{"formula": "monoclinic HfO2", "sg": "P21/c, No. 14", "case": "Al–Sn defect pair (AlHf–SnHf), charge 0, spin 1/2, about C1 symmetry, nucleus: O with 1 Al at 1.93 Å and 2 Hf at 2.02 to 2.04 Å, 2.63 Å from the atom with the most spin", "xc": "HSE06", "remark": "a lower, rearranged state exists", "atomic p spin population ρp (PAW sphere) [electrons]": 0.024}
{"formula": "α-Al2O3", "case": "Li at the Al position (LiAl), charge -1, spin 1/2, about C1 symmetry, nucleus: O with 4 Al at 1.87 to 2.01 Å, 2.49 Å from the atom with the most spin", "xc": "HSE06", "atomic p spin population ρp (PAW sphere) [electrons]": 0.099}